HgCd2SeTe2 (Cm) by GW (G0W0@r²SCAN) → computed widest gap near the Fermi level 0.634 eV, computed gap between filled and empty levels 0.634 eV
double perovskite CoFeLa2O6 (R-3) by HSE12 → computed band gap 3.82 eV
lithium osmium oxide (Li3OsO4) (C2/m), (010)-oriented surface, 4.3 Å thick layer by DFT-r2SCAN (remark: not the ground state) → computed band gap 0.00 eV
CaIrCoSi2 (I-4m2), neutral O interstitial, 25-atom cell by r²SCAN+rVV10 → density of states within about 0.4 eV of the Fermi level 0.348 states/eV per atom
gold zinc germanide (Au4ZnGe) (Fddd), (010)-oriented surface, 11.3 Å thick layer by DFT-HSE06 → work function 4.89 eV
rock-salt GaN (Fm-3m), (110) surface, 7.5 Å film by DFT-PBEsol → surface energy 2.03 J/m²
6R-TaS2, F substituting for S (F_S) (site 4 of 4), 1 out of 16 by r²SCAN+D3(BJ) → substitution energy -1.70 eV
Q-phase NbNaO3, neutral vacancy on the O sublattice (V_O) (site 2 of 4), 40-site supercell by DFT-HSE06 (remark: doubtful: a label or description may not fit the structure that was computed) → computed widest gap near the Fermi level 3.400 eV [observed: undoped NbNaO3 (orthorhombic, Pmc21): optical gap = 3.52 eV (powder, diffuse reflectance Tauc plot)]